Simulation summary

With scalar-relativistic r²SCAN, we obtain for an isolated system of one neutral nitrogen atom and one neutral tellurium atom (lowest state found, V(r)/(Z_1Z_2e²/4πε_0r)) (remark: not checked against measurements) a screening function (1 Å apart) of 0.0127, a screening function (1.1 Å apart) of 0.00846, a screening function (1.2 Å apart) of 0.00526, a screening function (1.3 Å apart) of 0.00296, a screening function (1.4 Å apart) of 0.00137 and a screening function (1.5 Å apart) of 0.000305.

Calculations on an isolated pair of neutral Mo and W atoms (lowest electronic state found, the interaction energy over the bare nuclei's repulsion) with scalar-relativistic r²SCAN (remark: not checked against measurements) yield a screening function (0.35 Å apart) of 0.0813, a screening function (0.4 Å apart) of 0.0637, a screening function (0.45 Å apart) of 0.0501, a screening function (0.5 Å apart) of 0.0391, a screening function (0.6 Å apart) of 0.0248 and a screening function (0.7 Å apart) of 0.0165.

Calculations on an isolated pair of neutral Al and Cr atoms (lowest electronic state found, the interaction energy over the bare nuclei's repulsion) with scalar-relativistic r²SCAN (remark: not checked against measurements) yield a screening function (1.6 Å apart) of 0.00189, a screening function (1.8 Å apart) of 0.000781, a screening function (2 Å apart) of 0.000105, a screening function (2.2 Å apart) of -0.000273 and a screening function (2.4 Å apart) of -0.000492.

With scalar-relativistic r²SCAN, we obtain for an isolated system of one neutral lanthanum atom and one neutral osmium atom (lowest state found, V(r)/(Z_1Z_2e²/4πε_0r)) (remark: not checked against measurements; r2SCAN's free La atom has a configuration that isn't the lowest in CCSD(T); lacks spin-orbit coupling, which matters here) a screening function (1.1 Å apart) of 0.00338, a screening function (1.2 Å apart) of 0.00223, a screening function (1.3 Å apart) of 0.00144, a screening function (1.4 Å apart) of 0.000893, a screening function (1.5 Å apart) of 0.000511 and a screening function (1.6 Å apart) of 0.000247.

With scalar-relativistic r²SCAN, we obtain for an isolated system of one neutral magnesium atom and one neutral molybdenum atom (lowest state found, V(r)/(Z_1Z_2e²/4πε_0r)) (remark: not checked against measurements) a screening function (1.8 Å apart) of 0.00126, a screening function (2 Å apart) of 0.000733, a screening function (2.2 Å apart) of 0.000310, a screening function (2.4 Å apart) of 4.28e-05, a screening function (2.6 Å apart) of -0.000110 and a screening function (2.8 Å apart) of -0.000184.

Calculations on an isolated system of one neutral vanadium atom and one neutral hafnium atom (lowest state found, V(r)/(Z_1Z_2e²/4πε_0r)) with scalar-relativistic r²SCAN (remark: not checked against measurements; r2SCAN's free V atom has a configuration that isn't the lowest in CCSD(T); lacks spin-orbit coupling, which matters here) yield a screening function (1 Å apart) of 0.00515, a screening function (1.1 Å apart) of 0.00342, a screening function (1.2 Å apart) of 0.00223, a screening function (1.3 Å apart) of 0.00140, a screening function (1.4 Å apart) of 0.000839 and a screening function (1.5 Å apart) of 0.000458.

With scalar-relativistic r²SCAN, we obtain for an isolated system of one neutral helium atom and one neutral rhodium atom (lowest state found, V(r)/(Z_1Z_2e²/4πε_0r)) (remark: not checked against measurements) a screening function (1.3 Å apart) of 0.00302, a screening function (1.4 Å apart) of 0.00195, a screening function (1.5 Å apart) of 0.00132, a screening function (1.6 Å apart) of 0.000968, a screening function (1.8 Å apart) of 0.000715 and a screening function (2 Å apart) of 0.000474.

Calculations on an isolated neutral Ru–Ru atom pair (lowest state found, V(r)/(Z_1Z_2e²/4πε_0r)) with scalar-relativistic r²SCAN (remark: not checked against measurements) yield a screening function (1.3 Å apart) of 0.00169, a screening function (1.4 Å apart) of 0.000973, a screening function (1.5 Å apart) of 0.000500, a screening function (1.6 Å apart) of 0.000200, a screening function (1.8 Å apart) of -8.06e-05 and a screening function (2 Å apart) of -0.000189.

Calculations on an isolated system of one neutral antimony atom and one neutral xenon atom (lowest state found, V(r)/(Z_1Z_2e²/4πε_0r)) with scalar-relativistic r²SCAN (remark: not checked against measurements) yield a screening function (0.35 Å apart) of 0.0874, a screening function (0.4 Å apart) of 0.0701, a screening function (0.45 Å apart) of 0.0568, a screening function (0.5 Å apart) of 0.0467, a screening function (0.6 Å apart) of 0.0314 and a screening function (0.7 Å apart) of 0.0218.

With scalar-relativistic r²SCAN, we obtain for an isolated system of one neutral indium atom and one neutral platinum atom (lowest state found, V(r)/(Z_1Z_2e²/4πε_0r)) (remark: not checked against measurements) a screening function (0.9 Å apart) of 0.00783 and a screening function (1 Å apart) of 0.00551.

With scalar-relativistic r²SCAN, we obtain for an isolated pair of neutral As and Ir atoms (lowest electronic state found, the interaction energy over the bare nuclei's repulsion) (remark: not checked against measurements) a screening function (0.8 Å apart) of 0.0113 and a screening function (0.9 Å apart) of 0.00778.

Calculations on an isolated pair of neutral Y and Pt atoms (lowest electronic state found, the interaction energy over the bare nuclei's repulsion) with scalar-relativistic r²SCAN (remark: not checked against measurements; lacks spin-orbit coupling, which matters here) yield a screening function (1.8 Å apart) of -3.5e-05 and a screening function (2 Å apart) of -0.000204.